First-principles data

formula, symmetry, case, functional, remark, isotropic hyperfine parameter A_iso of ¹⁴N [MHz], b(¹⁴N) in A∥ = a + 2b [MHz]
beta-Si3N4, P63/m, "O on N's site next to P on Si's site, charge -1, spin 1/2, on the N site with 3 Si at a mean 1.73 Å, about C1 symmetry, nucleus: N with 2 Si at 1.73 to 1.74 Å and 1 P at 1.76 Å, 1.76 Å from the atom with the most spin", r²SCAN on HSE06 geometries, this charge is never the stable one; in a test radical the isotropic part was over 25% off the all-electron value, 3.28, 2.63